compound; symmetry; functional; remark; result
Tl3TbBi2Se6; C2/m; HSE; 4f levels left out; calculated least direct gap 1.62 eV
C10H8CdClN3S; P-1; HSE; -; "calculated least direct gap 3.58 eV; calculated band gap with spin-orbit coupling 3.49 eV"
Cs3SrCd2Br9; P-3m1; r2SCAN+rVV10; -; calculated least direct gap 2.83 eV
Na3Tl3SnCl8; R-3m; HSE; -; "calculated least direct gap 3.60 eV; calculated band gap with spin-orbit coupling 3.01 eV; calculated least direct gap with spin-orbit coupling 3.46 eV"
Ba3Te2Se; Immm; HSE; -; "calculated least direct gap 2.64 eV; calculated band gap with spin-orbit coupling 2.10 eV; calculated least direct gap with spin-orbit coupling 2.50 eV"
CrOBr; Pmmn; HSE; -; calculated least direct gap 3.00 eV
Ra2Mn(OH)6; P21/c; HSE; -; "calculated least direct gap 3.62 eV; calculated band gap with spin-orbit coupling 3.62 eV"
TiSe3; P21/m; GW (G0W0@HSE06); -; "calculated least direct gap 0.81 eV; quasiparticle weight at valence top 0.76; quasiparticle weight at conduction bottom 0.77; calculated band gap with spin-orbit coupling 0.69 eV; calculated least direct gap with spin-orbit coupling 0.77 eV"
La3FeO7; Cmcm; HSE; -; calculated least direct gap 0.49 eV
Ba3Pb(BO3)3; R-3; r²SCAN; -; "calculated least direct gap 2.07 eV; calculated band gap with spin-orbit coupling 2.06 eV"
Zn2SnSiP4; I-4; GW (G0W0@r2SCAN); -; "calculated least direct gap 2.27 eV; quasiparticle weight at valence top 0.77; quasiparticle weight at conduction bottom 0.79; calculated band gap with spin-orbit coupling 2.04 eV; calculated least direct gap with spin-orbit coupling 2.25 eV"
CaSeO3; P21/c; r2SCAN+rVV10; -; calculated least direct gap 4.81 eV